DFT results

1. bare rutile SnO2(110), reaction Sn* + Hhfac(g) → Sn(hfac)* + H* (on O) at a top Sn atom (originally bonded to 5 O), 1.29 nm² cell: r2SCAN+rVV10 (remark: not checked against measurements; sensitive to the slab's thickness) reaction energy for uptake of the ligand -3.24 eV
2. bcc metallic lithium: RPBE + Boltzmann transport intrinsic (phonon-limited) resistivity ρ at 295 K 10.3 μΩ-cm, intrinsic (phonon-limited) resistivity ρ at 373 K 13.3 μΩ-cm, intrinsic (phonon-limited) resistivity ρ at 673 K 24.3 μΩ-cm
3. the gas-phase reaction AlFCl2 → AlFCl + Cl: r2SCAN-D4//PBE0-D3(BJ) (remark: not checked against measurements) BDE at 298 K 475.8 kJ/mol
4. H + SiH₂I₂ → HI + SiH₂I (abstraction, gas phase): transition-state theory with Eckart tunneling on CCSD(T)//ωB97X-D3(BJ) (remark: this method's rates of abstraction were about tenfold off measurements; its basis overbinds saddles with such heavy atoms, so the barrier is probably too low) log10 rate constant (cm3 molecule-1 s-1, 100 °C, high-P limit) -13.1, log10 rate constant (cm3 molecule-1 s-1, 200 °C, high-P limit) -12.5, log10 rate constant (cm3 molecule-1 s-1, 300 °C, high-P limit) -12.0, log10 rate constant (cm3 molecule-1 s-1, 400 °C, high-P limit) -11.7
5. Mo(110)-(2×1)-O (θ = 1/2, 3-fold hollow sites), C atom (in C3H7Cl2Si; bonded to 3 H and C) of reacted Si(nPr)Cl3 (split into C3H7Cl2Si (on O) and Cl (on Mo)), adsorption density 0.89 nm⁻²: r2SCAN on r2SCAN+rVV10 geometries (remark: other products may be lower) ground-state q_Bader(C) 0.02 e, Q_Bader of C (final state, incl. core-hole charge) -1.12 e, screening electrons gained by the adsorbate with the core hole (Bader count, which overstates charge transfer) 0.26
6. an O vacancy with added 2 H near the interface of amorphous HfO2 on amorphous InGaZn4O7, 0.2 Å into the amorphous HfO2 from interface 1: HSE (remark: one site in one model; the defect moves or rebonds away from this site; a lower structure may be missing; the passivant doesn't stay bonded at the defect; not checked against measurements) E_b (positive = bound) vs. 2 isolated interstitial H atoms 4.7 Å into a-HfO₂, E_F at the VBM of a-InGaZn₄O₇ -1.83 eV, E_B (bound if positive) relative to 2 separate interstitial H atoms at 4.7 Å in a-HfO₂, for E_F = E_midgap(a-InGaZn₄O₇) -1.83 eV, dissociation energy into 2 separate interstitial H atoms 4.7 Å into amorphous HfO₂ (positive if bound), Fermi level at the conduction band minimum of amorphous InGaZn₄O₇ -1.83 eV
7. an O vacancy in amorphous In-Ga-Zn oxide (In:Ga:Zn = 5:1:6), 162-atom sample no. 7, Fermi level at the conduction band minimum, against ½O2: HISS (remark: a learned potential made the glass; not checked against measurements; corrected for the glass's own relaxation) site-minimum formation energy, charge +2 2.31 eV
8. IrH(CO)₃ + H₂ → IrH₃(CO)₃ (gas phase, oxidative addition): CCSD(T)//ωB97X-D3(BJ) (remark: the same calculation in ωB97M-V missed its lab check on activation energies; its basis overbinds saddles with such heavy atoms, so the barrier is probably too low) ΔH‡ (298 K, singlet path, vs. separated reactants) 3.9 kJ/mol
9. the second transition state in the aqueous cleavage of the Ge-H bond of GeF3-H by HF2⁻, 3 further explicit waters, etchant at 1 mol/L, associative path; at this point: Ge-F forms and H transfer: B3LYP-D4/C-PCM Ge–H_LG distance (LG: leaving group) 1.520 Å, absolute value of the imaginary frequency 76 1/cm, incipient Ge–F bond length 2.615 Å, angle between the incoming and leaving groups at the reaction center 72 °
10. Si (Fd-3m) with Bi on 3.12% of the Si sites (1.5×10²¹ cm⁻³), periodic array of neutral dopants, at the undoped r2SCAN lattice: r²SCAN (remark: not checked against measurements) computed change in E_g due only to the lattice strain from the dopants 0.036 eV
11. non-crystalline InGaZnO₄ formed by cooling at 3 kelvin per picosecond, Ga atom (bonded to 4 O; 3.63 Å from the defect) at interstitial H (charge -1; as H on metal; nearest metals Zn at 1.6 Å, In at 1.8 Å, In at 3.4 Å, In at 3.4 Å and Zn at 3.4 Å): LAK on r2SCAN geometries (remark: such values missed their lab check; a learned potential made the glass; usually not the lowest form at this charge; includes a lasting rearrangement of the glass) ⁷¹Ga quadrupole coupling C_Q (eQV_zz/h) 22.6 MHz
12. dissociation step *CNH → *NH + *C on the (110) facet of CoSi₂ terminated by both Co and Si: rev-vdW-DF2 (remark: this method missed its lab check) barrier height from the adsorbed reactant to the transition state 1.03 eV
13. the 180° domain wall on (11-20) in wurtzite Zn0.833Ca0.167O, the armchair inversion boundary, one random arrangement of 240 sites: r2SCAN+rVV10 a-axis lattice constant of the single-domain state 3.320 Å, monodomain lattice parameter c 5.208 Å
14. gaseous TaCl2(OMe), name: dichloro(methoxo)tantalum: B2GP-PLYP-D3(BJ)//ωB97X-D3(BJ) (remark: not checked against measurements) vertical ionisation energy (VIE) 6.89 eV, adiabatic ionization potential 6.78 eV, EA (vertical) 0.57 eV, adiabatic electron affinity (EA_a) 0.80 eV, anion vertical electron detachment energy (VEDE) 1.14 eV
15. Pca2_1 Hf₀.₅Zr₀.₅O₂ (100) slab in vacuum (6 cation layers), P ∥ c, alternating Hf/Zr planes, 1 HF(ads)/26 Å² on each face: r2SCAN+rVV10 (remark: not checked against measurements; sensitive to the arrangement of H; the k-mesh can miss a band edge) surface ionization energy at the positive end of the polarization 7.78 eV, ionization energy of the negative polar surface 8.00 eV, E_vac − E_CBM at the positive polar face 3.35 eV, electron affinity (negative polarization face) 3.57 eV, computed bandgap (counting any surface states) 4.44 eV
16. β-Ga₂O₃ (space group C2/m) doped with 1.6×10²¹ cm⁻³ Ge (4.17% substitution on the Ga sublattice), ordered array of neutral impurities, 4 nearest-neighbor O, pure host's r2SCAN lattice, local symmetry C_s, spin-orbit coupling neglected: LAK on r2SCAN geometries (remark: not checked against measurements; another form is close in energy, and other methods may prefer it) M_rms·V_cell for dopant scattering of electrons (q = 0.67 Å⁻¹, states 1.21 eV from E_c) 66 eV Å³
17. orthorhombic calcium monosilicide (CaSi) (Cmcm, No. 63), Si self-interstitial (Siᵢ): RPBE + transition-state theory with r2SCAN vibrations (remark: the same calculation in r2SCAN missed its lab check on diffusion in compounds; a lower path may exist) log10 D_d ∥ c (defect diffusivity in cm²/s, T = 300 °C) -4.6
18. a Ge dangling bond (backed by two Ge and one O) near the interface of GeO2 on Ge(001), 0.9 Å into the Ge from interface 1, total charge 0, reaction: Ge-H + HF → Ge-F + H2: HISS + transition-state theory with a kT/h prefactor (remark: one path at one site in one model; not checked against measurements) log10(k_f/s⁻¹) with zero-point energy correction at 125 °C -10.7, log10(k_f/s⁻¹) with zero-point energy correction at 400 °C -0.8, log10 k_−1 (k_−1 in s⁻¹, reverse step, ZPE-corrected) at 125 °C -11.5, log10 k_−1 (k_−1 in s⁻¹, reverse step, ZPE-corrected) at 400 °C -1.3
19. gaseous InMe2Ph, name: dimethyl(phenyl)indium: ωB97M-V//ωB97X-D3(BJ) (remark: not checked against measurements) vertical ionisation energy (VIE) 8.88 eV, adiabatic ionization potential 8.08 eV, adiabatic electron affinity (EA_a) 0.44 eV, anion vertical electron detachment energy (VEDE) 1.21 eV
20. 3C-carborundum (F4̄3m, No. 216), N at an interstitial site (Nᵢ): HSE (remark: a lower state may be missing; a charge may not be stable; this method missed its lab check) (0/-1) CTL above the VBM 2.22 eV, (0/-1) CTL below the CBM 0.01 eV
21. gaseous InMe(OPh), name: methyl(phenoxo)indium: ωB97M-V//ωB97X-D3(BJ) (remark: not checked against measurements) adiabatic electron affinity (EA_a) 2.23 eV
22. N_O in amorphous In-Zn oxide (In:Zn = 1:5), charge -1, as a nitride ion, with N bonded to Zn at 2.09 Å, Zn at 2.11 Å, Zn at 2.12 Å, In at 2.17 Å, In at 2.20 Å: r²SCAN (remark: a learned potential made the glass) largest harmonic vibrational wavenumber with only the defect atoms free to move 576 1/cm, net Bader charge of that nitrogen atom -1.56 e
23. hydrogen abstraction from N₂H₄* by hfac* yielding NH₂NH* and Hhfac* on the (111) face of iridium, Hhfac: hexafluoroacetylacetone (enol), hfac: hexafluoroacetylacetonate: optB88-vdW//rev-vdW-DF2 (remark: the same calculation in rev-vdW-DF2 missed its lab check; a lower minimum lies just before the saddle; the top lies below the separated reactants or products) E_a relative to separately adsorbed reactants -0.11 eV
24. beta-trisilicon tetranitride, N antisite on the Si site (N_Si), ground-state configuration in each charge state: r²SCAN (remark: not checked against measurements) (0/-1) CTL above the VBM 1.50 eV, pressure coefficient of ε(0/-1) − E_V 42 meV/GPa, shift per unit pressure of the (0/-1) trap depth measured from the conduction band edge, E_C − E_T -28 meV/GPa
25. solid phase of Co₃(CO)₉Se, crystal of discrete molecules packed in P1̄, 2 f.u. in the primitive cell: rev-vdW-DF2 mean bond length ⟨d(Co–C)⟩ 1.781 Å, mean bond length ⟨d(Co–Se)⟩ 2.286 Å, mean bridged Co-Co distance 2.647 Å, shortest O···O contact between neighboring molecules 2.86 Å, shortest C···C contact between neighboring molecules 3.43 Å, min. intermol. O-C dist. 3.18 Å
26. hydrogenated a-SiC containing 42 atom % H (Si₄₀C₄₄H₆₀ supercell), reaction Si-CH3 + NH3 → Si-NH2 + CH4 of one molecule with one Si-CH3 bond, at one typical 1.88 Å bond of the attacked SiC4 unit, leaving-group C attached to 3 H and 1 Si, its other bonds at 106°, 108° and 120° to this one: r2SCAN+rVV10 (remark: this method missed its lab check on reaction energies; the glass is a bond-switching model) change in Gibbs free energy for reaction plus byproduct release to the gas at 1 bar per gaseous species and 25 °C -0.75 eV, change in Gibbs free energy for reaction plus byproduct release to the gas at 1 bar per gaseous species and 400 °C -0.73 eV, change in Gibbs free energy for reaction plus byproduct release to the gas at 1 bar per gaseous species and 900 °C -0.72 eV
27. initially bare Cu(110), after adsorbing 1.4 O per nm², 0.72 nm² cell: r2SCAN+rVV10 avg. Bader partial charge, added O on 3 Cu -1.03 e, ⟨d(O–Cu)⟩ for added O bonded to 3 Cu 1.896 Å
28. CH₂CHCH₂* + O* -> CH₂CHCH* + OH* on Rh (211): harmonic transition-state theory on RPBE//rev-vdW-DF2 lg(k_f/s⁻¹) at 200 °C, site-normalised, unit coverages -8.0, lg(k_f/s⁻¹) at 300 °C, site-normalised, unit coverages -4.4, lg(k_f/s⁻¹) at 400 °C, site-normalised, unit coverages -2.0, lg(k_rev/s⁻¹) at 300 °C, site-normalised, unit coverages -0.4
29. gas-phase ion-pair formation e⁻ + GeMeEt → GeEt⁺ + CH3⁻ + e⁻: PBE0-D3(BJ)//ωB97X-D3(BJ) (remark: not checked against measurements) reaction threshold energy from thermochemistry at 0 K 9.56 eV
30. a free-standing (101) film of 8 cation layers cut from polar orthorhombic (Pca21) ZrO2, polar axis c, with 1 × (O replaced by NH) on each face per 37 Å² cell: r2SCAN+rVV10 (remark: not checked against measurements; it may have no barrier to the lower form; only metastable) average bond length in cation layer 7 from the positive polar surface 2.119 Å, average bond length in cation layer 8 from the positive polar surface 2.103 Å
31. MoO₂(NH)Cl₂* + H* → MoO₂(NH)Cl* + HCl* on the Mo/N-terminated β-Mo₂N(001) surface: harmonic transition-state theory on r2SCAN+rVV10//rev-vdW-DF2 (remark: the same calculation in rev-vdW-DF2 missed its lab check on barriers; only an estimate, as no saddle converged) lg(k_f/s⁻¹) at 200 °C, site-normalised, unit coverages -8.6, lg(k_f/s⁻¹) at 300 °C, site-normalised, unit coverages -4.7, lg(k_f/s⁻¹) at 400 °C, site-normalised, unit coverages -2.0
32. cubic diamond (carbon), Li at an interstitial site (Liᵢ), N_defect = 1e20 cm^-3, charge state -1, free-carrier scattering omitted: r2SCAN + T-matrix and Boltzmann transport (remark: this method missed its lab check on dopants that give free carriers) LTC at 300 K with a 20 nm boundary MFP 61.9 W/(m K), LTC at 300 K with a 100 nm boundary MFP 168 W/(m K), LTC at 300 K with a 1000 nm boundary MFP 386 W/(m K)